Simulation summary

Calculations on Cl_Se point defect in suspended monolayer 2H-WSe$_{2}$ with r2SCAN+rVV10 (remark: not checked against measurements) yield a formation energy when neutral (from Cl2 gas and solid Se) of 1.10 eV.
With rev-vdW-DF2, we obtain for an adatom of S on free-standing monolayer 2H-MoS2 (remark: not checked against measurements) a formation energy when neutral (from α-S) of 1.03 eV, a formation energy when neutral (Mo-rich) of 2.37 eV and a formation energy when neutral (S-rich) of 1.03 eV.